Ti2CAs (R3m)
functional: DFT (PBEsol)
volume: 12.9 Å³ per atom

AgLuZn (P-62m)
functional: AM05
remark: doubtful: it includes the strain energy of another functional's geometry
formation enthalpy: -0.30 eV/atom

Ti4AlSiC2 (P-6m2)
functional: DFT (r2SCAN)
formation enthalpy: -0.86 eV/atom

Y3SbAsSe (C2)
functional: DFT (r2SCAN)
DOS near EF (about ±0.4 eV): 0.297 states/eV per atom
highest Gamma-point phonon wavenumber of the calculated cell: 215.6 cm⁻¹
mixing energy relative to Y3Sb2Se and Y3As2Se in the Immm structure: 16.92 meV/atom

PdNiAuIn (Pmmm), -1% biaxial strain in the (001) plane
functional: HSE03
theoretical energy gap: 0.00 eV

Zn2Ge (Fm-3m)
functional: hybrid DFT (HSE06)
formation enthalpy: 0.06 eV/atom

Zr2Si (I4/mcm), +1.6% biaxial strain in the (001) plane
functional: DFT (PBEsol)
remark: without LO-TO splitting
highest-frequency Γ mode without LO–TO splitting: 328 cm⁻¹

1T-PdTe2, -1.5% uniaxial strain along [0001]
functional: DFT-LDA
remark: without LO-TO splitting
highest-frequency Γ mode without LO–TO splitting: 189 cm⁻¹

Tl2ZrF6 (P-3m1)
functional: DFT (r2SCAN)
volume: 17.3 Å³ per atom

MgLa2TlN (P4/mmm)
functional: DFT (r2SCAN)
formation enthalpy: -0.87 eV/atom

MgGeP2O8 (C2/m), -1% uniaxial strain along [001]
functional: r2SCAN-L
volume: 10.4 Å³ per atom

ScHfAl4 (F-43m)
functional: hybrid DFT (HSE06)
volume: 17.6 Å³ per atom

MgCu2WO6 (R3)
functional: PET-OMat-S (machine-learned potential)
lowest q = 0 optical phonon frequency ν_opt (minus sign if imaginary): 78.25 cm⁻¹

BaAl2C2 (P-3m1)
functional: DFT (PBEsol)
volume: 15.1 Å³ per atom

MgSc3Pt2 (P4/mmm)
functional: r2SCAN+SOC
volume: 19.2 Å³ per atom

EuPdGe3 (I4mm)
functional: SevenNet-l3i5 (machine-learned potential)
volume: 20.7 Å³ per atom

Hf4NiSi (I422)
functional: DFT (r2SCAN)
phonon-limited basal-plane resistivity at 300 K: 139.2 uOhm cm
phonon-induced electrical resistivity in the c direction at 300 K: 69.84 uOhm cm
electron-phonon interaction constant lambda: 0.858
300 K electron mean free path: 1.720 nm

ZrMoZn6 (P4/mmm)
functional: MACE-MPA-0 (machine-learned potential)
G_VRH: 32.38 GPa
Hill-averaged Young's modulus: 88.09 GPa
elastic constant C11: 141.9 GPa
elastic constant C12: 112.9 GPa
elastic constant C13: 83.48 GPa
elastic constant C33: 119.2 GPa

ScAlN2 (P4/mmm), +3.6% biaxial strain in the (001) plane
functional: DFT (r2SCAN)
(001) out-of-plane strain: -2.232 %

CuGePS (R3m)
functional: PET-OMAD-S (machine-learned potential)
volume: 18.4 Å³ per atom

CaZrHf2O7 (C2), +2% biaxial strain in the (001) plane
functional: r2SCAN+rVV10
strain energy Es: 6.903 meV/atom
mean in-plane normal stress in the tension-positive convention: 3.568 GPa

RbK3SeSO6 (P3m1)
functional: DFT (r2SCAN)
remark: doubtful: the cell and its end members may not have kept one structure
mixing energy relative to K4SeSO6 and Rb4SeSO6 in the P3m1 structure: 23.69 meV/atom

Be3Zn2Se5 (R3m)
functional: DFT (PBEsol)
reciprocal of the direction-averaged inverse hole effective mass: 0.387 m_e

TiVSi (P4/nmm), -1% uniaxial strain along [100]
functional: MACE-MPA-0 (machine-learned potential)
strain energy Es: 0.020 meV/atom
uniaxial normal stress (compression negative): -0.079 GPa